Computed values

DFT (PBE) run on Mg2AsCl (P3m1), -2.4% biaxial strain in the (0001) plane finished: energy relative to the unstrained cell = 9.622 meV/atom, mean in-plane stress, positive in tension = -2.614 GPa
PET-OMAD-S (machine-learned potential) run on IrPt2 (Immm), +2% biaxial strain in the (001) plane finished: energy relative to the unstrained cell = 17.37 meV/atom, mean in-plane stress, positive in tension = 9.526 GPa
PET-OMAD-S (machine-learned potential) run on ordered W₀.₅Mo₀.₅N (P3m1, #156), (101̄0) in-plane biaxial strain of -1.5% finished: energy relative to the unstrained cell = 8.823 meV/atom, mean in-plane stress, positive in tension = -9.706 GPa
WC run on ordered Sn₀.₅Ge₀.₅O₂ (P2/c, #13), (001) in-plane biaxial strain of +1% finished: energy relative to the unstrained cell = 2.264 meV/atom, mean in-plane stress, positive in tension = 3.273 GPa